Simulation summary

Mn2NiPt9 (P-3m1); GGA-PBEsol; ΔEf -0.22 eV atom⁻¹
tetragonal CdHgS2 (I-42d), under biaxial strain of +1.5% in the (100) plane; HSE06 hybrid DFT; volume per atom 25.9 Å3/atom
trigonal WV3S6Te2 (P3m1); PBEsol+SOC; D(E) averaged from about 0.4 eV below to about 0.4 eV above EF 0.446 states/eV per atom; highest spin magnetic moment among all atomic sites 0.788 μB; largest magnitude of the atomic orbital moment μL 0.003 μB
LaLiBi2 (P4/nmm); PET-OMat-S (machine-learned potential); ΔEf -0.74 eV atom⁻¹
Be2Mg3Se5 (R3m); HSE06 hybrid DFT; volume per atom 22.4 Å3/atom
orthorhombic SnGe (Imm2); r2SCAN meta-GGA; ΔEf 0.03 eV atom⁻¹
LaPtSi (I41md), -1.5% biaxial strain in the (001) plane; vdW-DF-cx; D(E) averaged from about 0.2 eV below to about 0.2 eV above EF 0.626 states/eV per atom; avg. in-plane stress (+ = tension) -2.300 GPa
orthorhombic NbVS5 (Pnma); PET-OMAD-S (machine-learned potential); volume per atom 30.1 Å3/atom
Hf4PdHg (P4/mmm); SevenNet-l3i5 (machine-learned potential); volume per atom 20.7 Å3/atom
trigonal CaMg2P2 (P-3m1); DFT-LDA; B0 65 GPa
YTi3 (P63/mmc), on the lattice of YZr3; GGA-PBEsol; electrical resistivity at 300 K 134.3 μΩ cm
cubic Sr2AlAsO6 (Fm-3m), uniaxial strain ε = -1% along [111]; r2SCAN meta-GGA; unit-cell parameter a 7.526 Å; density 5.814 g/cm³; nearest-neighbor distance averaged over all atoms 2.011 Å; shortest Sr–X distance (X in the first shell) 2.648 Å; largest Sr–ligand distance in the first coordination shell 2.671 Å; average strain perpendicular to the loading direction 0.151 %